Computed values

compound & space group & case & theory & remark & result \\
\hline
TiMnCo4 & F-43m, no. 216 & under biaxial strain of -1.5% in the (001) plane & DFT-PBEsol & - & E(ε) − E(0) 5.003 meV/atom; average of the two in-plane principal stresses (tension taken as positive) -4.774 GPa \\
PbTe & P63/mmc & -2% uniaxial strain along [0001] & WC & - & E(ε) − E(0) 1.791 meV/atom; σ (uniaxial, tension positive) -0.819 GPa \\
B4SbAsP2 & Pm & +3% shear strain between [010] and [001] & MACE-MPA-0 (machine-learned potential) & - & E(ε) − E(0) 2.023 meV/atom; shearing stress (τ) 1.559 GPa \\
YNiGe2 & Cmcm, no. 63 & under biaxial strain of +3% in the (010) plane & PET-OMAD-S (machine-learned potential) & - & E(ε) − E(0) 10.83 meV/atom; average of the two in-plane principal stresses (tension taken as positive) 3.408 GPa \\
tin(IV) sulfide & - & two-dimensional (2D) nanosheet, +3% equibiaxial in-plane strain & DFT-r2SCAN & - & E(ε) − E(0) 19.71 meV/atom; mean in-plane stress (σxx + σyy)/2 (negative in compression) 2.578 N/m \\
scheelite strontium tungstate & - & shear strain of +4.5% between the [001] and [100] directions & PET-OMat-S (machine-learned potential) & - & E(ε) − E(0) 2.530 meV/atom; shearing stress (τ) 1.149 GPa \\
HfCuIn & P-62m, no. 189 & under biaxial strain of +0.5% in the (0001) plane & PET-OMat-S (machine-learned potential) & - & E(ε) − E(0) 0.527 meV/atom; average of the two in-plane principal stresses (tension taken as positive) 0.891 GPa \\
Fe5Pt4Ni & P4/mmm, no. 123 & uniaxially strained by -1.5% along [001] & DFT-HSE06 & doubtful & E(ε) − E(0) 1.892 meV/atom \\
In3Ga3P5As & P3m1 & -1% uniaxial strain along [1-100] & DFT-r2SCAN & - & E(ε) − E(0) 0.808 meV/atom; σ (uniaxial, tension positive) -1.079 GPa \\
Hg2Zn3S2Te3 & R3m, no. 160 & uniaxially strained by +1.5% along [1-100] & N12 & - & E(ε) − E(0) 0.577 meV/atom; σ (uniaxial, tension positive) 0.616 GPa \\
2H-barium nickelate & P63/mmc, no. 194 & under biaxial strain of -2% in the (0001) plane & DFT-HSE06 & doubtful: two programs disagree under PBEsol & E(ε) − E(0) 8.287 meV/atom \\
Ti6O & P-31m, no. 162 & -3.6% biaxial strain parallel to (11-20), zero out-of-plane strain & GFN1-xTB (tight binding) & - & E(ε) − E(0) 44.64 meV/atom; average of the two in-plane principal stresses (tension taken as positive) -15.23 GPa \\
CaRhO6Br & P312 & +2.4% biaxial strain in the (0001) plane & DFT-PBEsol & - & E(ε) − E(0) 11.62 meV/atom; average of the two in-plane principal stresses (tension taken as positive) 6.159 GPa \\
Mg2ZrTiO6 & R3, no. 146 & under biaxial strain of -1.2% in the (11-20) plane & CHGNet 0.3.0 (machine-learned potential) & - & E(ε) − E(0) 2.206 meV/atom; average of the two in-plane principal stresses (tension taken as positive) -2.643 GPa \\
Cr4CoNiB4 & Pmmm, no. 47 & under biaxial strain of -1% in the (100) plane & MACE-MPA-0 (machine-learned potential) & - & E(ε) − E(0) 2.724 meV/atom; average of the two in-plane principal stresses (tension taken as positive) -5.100 GPa \\
RuIrNi3Al5 & P4mm, no. 99 & under biaxial strain of +2% in the (001) plane & DFT-r2SCAN & doubtful & E(ε) − E(0) 5.873 meV/atom \\
NaCu2VS4 & P-42m & +1.2% uniaxial strain along [110] & SevenNet-l3i5 (machine-learned potential) & - & E(ε) − E(0) 0.401 meV/atom; σ (uniaxial, tension positive) 0.435 GPa \\
TiWNiAl5 & P2, no. 3 & uniaxially strained by +1.5% along [010] & PET-OMat-S (machine-learned potential) & - & E(ε) − E(0) 2.633 meV/atom; σ (uniaxial, tension positive) 3.651 GPa \\
Ce2CuRuSi2 & P-4m2, no. 115 & under biaxial strain of -0.75% in the (001) plane & SevenNet-l3i5 (machine-learned potential) & - & E(ε) − E(0) 0.962 meV/atom; average of the two in-plane principal stresses (tension taken as positive) -1.066 GPa \\
La12PdAuIn4 & P-62m, no. 189 & -2.25% biaxial strain parallel to (0001), zero out-of-plane strain & PET-OMat-S (machine-learned potential) & - & E(ε) − E(0) 8.991 meV/atom; average of the two in-plane principal stresses (tension taken as positive) -2.096 GPa \\
Zr4NiPt3Ge4 & Pm, no. 6 & uniaxially strained by +1.5% along [010] & PET-OMAD-S (machine-learned potential) & - & E(ε) − E(0) 1.832 meV/atom; σ (uniaxial, tension positive) 2.289 GPa \\
Zr5Te4 & I4/m, no. 87 & under biaxial strain of -1.6% in the (001) plane & SevenNet-0 (machine-learned potential) & - & E(ε) − E(0) 3.450 meV/atom; average of the two in-plane principal stresses (tension taken as positive) -1.428 GPa \\
anticotunnite magnesium germanide & - & under biaxial strain of +1.6% in the (001) plane & CHGNet 0.3.0 (machine-learned potential) & - & E(ε) − E(0) 1.806 meV/atom; average of the two in-plane principal stresses (tension taken as positive) 0.848 GPa \\
Yb2Eu2Bi2O & I4/mmm, no. 139 & under biaxial strain of +1.5% in the (001) plane & MACE-MPA-0 (machine-learned potential) & - & E(ε) − E(0) 4.673 meV/atom; average of the two in-plane principal stresses (tension taken as positive) 1.729 GPa \\
HfMoSn2S8 & C2/m, no. 12 & under biaxial strain of +1.6% in the (001) plane & PET-OMAD-S (machine-learned potential) & - & E(ε) − E(0) 2.909 meV/atom; average of the two in-plane principal stresses (tension taken as positive) 1.268 GPa \\
Ba2Zn2GeSn & P-6m2, no. 187 & uniaxially strained by +3% along [0001] & DFT-PBEsol & doubtful & E(ε) − E(0) 4.674 meV/atom \\
CaEuFe4Si4 & Cmmm, no. 65 & under biaxial strain of -2% in the (010) plane & DFT-HSE06 & doubtful & E(ε) − E(0) 6.615 meV/atom; average of the two in-plane principal stresses (tension taken as positive) -3.145 GPa \\
Y2C electride & R-3m & +1.5% biaxial strain in the (10-10) plane & SevenNet-l3i5 (machine-learned potential) & - & E(ε) − E(0) 3.934 meV/atom; average of the two in-plane principal stresses (tension taken as positive) 1.762 GPa \\
MgIn2HfO6 & R-3 & -1.5% uniaxial strain along [1-100], other dimensions held & PET-MAD-S 1.6 (machine-learned potential) & - & E(ε) − E(0) 2.480 meV/atom; σ (uniaxial, tension positive) -4.277 GPa \\
SrNiCoSn2 & P4/nmm, no. 129 & +1% biaxial strain parallel to (001), zero out-of-plane strain & CHGNet 0.3.0 (machine-learned potential) & - & E(ε) − E(0) 1.926 meV/atom; average of the two in-plane principal stresses (tension taken as positive) 1.406 GPa \\
V4Pd4AgAu3 & C2, no. 5 & under biaxial strain of -1% in the (001) plane & MACE-MPA-0 (machine-learned potential) & - & E(ε) − E(0) 1.322 meV/atom; average of the two in-plane principal stresses (tension taken as positive) -1.420 GPa \\
Pb5S2SeTe2 & I4mm, no. 107 & under biaxial strain of +1.6% in the (110) plane & MACE-MPA-0 (machine-learned potential) & - & E(ε) − E(0) 3.699 meV/atom; average of the two in-plane principal stresses (tension taken as positive) 1.106 GPa \\